Y3Ni2RhAs3 (yttrium nickel rhodium arsenide) [#63], (001) face, no spin | r2SCAN | surface energy σ: 1.65 J/m2
Tc3Ge (technetium germanide) [#194] | r2SCAN | volumetric mass density: 10.69 g/cc | decomposition energy (negative if stable): 155 meV per atom | atomisation energy per atom: 5.60 eV atom⁻¹ | electronic density of states at the Fermi level N(EF): 1.08 per eV per atom